At the transition-state theory with Eckart tunneling on PW6B95-D3(BJ)//ωB97X-D3(BJ) level, the gas-phase reaction Rh(C2H4)(acac) + CH3OH → RhH(C2H4)(CH3O)(acac) (acac: acetylacetonate) (remark: the same calculation in ωB97M-V missed its lab check on rates; may be far slower at low pressure) shows a log10(k_∞/cm³ molecule⁻¹ s⁻¹) at 100 °C of -16.9, a log10(k_∞/cm³ molecule⁻¹ s⁻¹) at 200 °C of -16.5, a log10(k_∞/cm³ molecule⁻¹ s⁻¹) at 300 °C of -16.1 and a log10(k_∞/cm³ molecule⁻¹ s⁻¹) at 400 °C of -15.9.
At the r2SCAN+rVV10 level, polar o-ZrO2 co-doped on the cation sublattice with Mg (3.12%) and Mo (3.12%) (zero stress, one Zr30MgMoO64 SQS supercell, best unconstrained minimum-energy path found for switching 32 f.u.) (remark: not checked against measurements) shows an activation barrier for ferroelectric switching of 21.3 meV per formula unit.
At the rev-vdW-DF2 level, the band of the Hf-O stretch of O bonded to Hf and three Zr (mixed with the Zr-O stretch of O bonded to Hf and three Zr; Zr-O stretch of O bonded to Hf and Zr; one mode per cell) at the reacting site before the step O-HfCl3* + H2O → O-HfCl2(OH)* + HCl (earlier: HfCl4 binds at O-H and loses Cl as HCl) on hydroxylated monoclinic ZrO2(-111), with 4.5 bridging OH per nm² (1.3 nm² cell) (remark: not checked against measurements; less sure, as it couples to atoms that were held) shows an IR intensity per cell with the field normal to the surface of 56 km/mol.
At the r2SCAN on HSE06 geometries level, a pair made of H at an interstitial site and a La-on-Zr substitution in HfZrO4 (space group Pc) (polar orthorhombic phase, Hf and Zr in alternate (001) planes, charge -1, spin 1/2, about C1 symmetry, nucleus: Zr with 7 O at 2.08 to 2.21 Å, 3.29 Å from the atom with the most spin) (remark: hardly checked against measurements for such a metal; this charge is never the stable one; much of the isotropic part may be the PAW potential's error; the isotropic part is numerically unsure by about 3 MHz; the orbital term is left out, and may be large; the isotropic part lacks core polarization; in a test radical the isotropic part was over 25% off the all-electron value) shows an a_iso(⁹¹Zr) of 24.6 MHz.
According to GGA-PBEsol, a supported W_5 cluster on bare hex-La2O3(0001) (lowest-energy geometry found, no chemical reaction with the support) (remark: the same calculation in r2SCAN+rVV10 missed its lab check) has a per-atom dissociation energy of the supported cluster into isolated adatoms of 2.86 eV, an E_form per atom (vs. bulk metal) of 3.10 eV, an average binding energy per atom of the supported cluster, free-atom reference (positive = bound) of 6.05 eV and a splitting energy into 3-atom + 2-atom adsorbed clusters of 4.67 eV.
According to r2SCAN+rVV10 with HSE06 band edges, Pd on Bi's site in BiSbTe3 (space group P2/m) (an ordered alloy) (remark: an unsure finite-size correction; spin-orbit coupling matters here, and is left out; less sure for a partly filled d or f shell; a charge may not be stable; this method missed its lab check) has an ε(3−/−) − E_v of 0.41 eV and an E_c − ε(3−/−) of 0.20 eV.
At the PBEsol (partly with r2SCAN force constants) + T-matrix and Boltzmann transport level, a Ti-on-C substitution in β-SiC (q = +1, S = 1/2, Ti displaced into an interstitial-vacancy-like configuration, defect density 1e20 cm⁻³, without electron-phonon scattering) (remark: the same calculation in r2SCAN missed its lab check on dopants that give free carriers; leaves out scattering by the defect's spin or reorientation; may not be converged in the phonon mesh; from a small supercell, whose images affect the defect strongly; sensitive to a small gap between the defect's levels) shows a κ_lat at 300 K with the defects modeled as pure mass disorder of 285 W/(m K).
According to binary-encounter-Bethe (BEB) theory on G0W0 levels//ωB97X-D3(BJ), gaseous NbCl5(NH3) (name: amminepentachloroniobium) (remark: not checked against measurements) has a total electron-impact ionization cross section Q_ion(12 eV) of 0.552 Å², a total electron-impact ionization cross section Q_ion(15 eV) of 3.96 Å², a total electron-impact ionization cross section Q_ion(20 eV) of 10.2 Å², a total electron-impact ionization cross section Q_ion(30 eV) of 18.2 Å², a total electron-impact ionization cross section Q_ion(50 eV) of 24.3 Å² and a total electron-impact ionization cross section Q_ion(70 eV) of 25.3 Å².
At the binary-encounter-Bethe (BEB) theory on G0W0 levels//ωB97X-D3(BJ) level, gaseous BiI (name: bismuth monoiodide) (remark: not checked against measurements) shows a total electron-impact ionization cross section Q_ion(10 eV) of 0.752 Å², a total electron-impact ionization cross section Q_ion(12 eV) of 2.43 Å², a total electron-impact ionization cross section Q_ion(15 eV) of 4.83 Å², a total electron-impact ionization cross section Q_ion(20 eV) of 7.55 Å², a total electron-impact ionization cross section Q_ion(30 eV) of 10.4 Å² and a total electron-impact ionization cross section Q_ion(50 eV) of 11.4 Å².
According to r2SCAN meta-GGA, a Be-on-Si substitution in hafnon (HfSiO4) (remark: this charge state isn't settled) has a Q_Bader(Be), q = +1 of 1.76 e.
According to r2SCAN meta-GGA, (La, V):HfO2, antipolar orthorhombic Pbca, La/(all cations) = 6.25%, V/(all cations) = 6.25% (fully relaxed, single Hf28La2V2O64 SQS) (remark: not checked against measurements) has an energy relative to the polar orthorhombic Pca2_1 phase of 9.9 meV per formula unit.
At the PBEsol (partly with r2SCAN force constants) + T-matrix and Boltzmann transport level, Br on Si's site in diamond cubic Si (space group Fd-3m) (charge +2, 1 unpaired electron, no free-carrier scattering, 1e20 defects/cm³) (remark: the same calculation in r2SCAN missed its lab check on dopants that give free carriers; leaves out scattering by the defect's spin or reorientation; from a small supercell, whose images affect the defect strongly) shows a mean phonon-defect scattering rate τ⁻¹ at a frequency of 1 THz of 0.75 ns⁻¹, a mean phonon-defect scattering rate τ⁻¹ at a frequency of 1.5 THz of 5.8 ns⁻¹, a mean phonon-defect scattering rate τ⁻¹ at a frequency of 2 THz of 200 ns⁻¹, a mean phonon-defect scattering rate τ⁻¹ at a frequency of 3 THz of 160 ns⁻¹, a mean phonon-defect scattering rate τ⁻¹ at a frequency of 4 THz of 150 ns⁻¹ and a mean phonon-defect scattering rate τ⁻¹ at a frequency of 6 THz of 100 ns⁻¹.